Computed values

Crystal; Symmetry; Case; Theory; Remark; Result
orthorhombic Sr2Mn4Si3Ge; Amm2, No. 38; at 4 GPa; PBEsol+DMFT; -; calculated VBM–CBM gap 0.00 eV
Zr2IClBr4; Cm; Cm order with 33% unlike pairs; vdW-DF-cx; doubtful: it includes the strain energy of another functional's geometry; ΔHf -1.76 eV per atom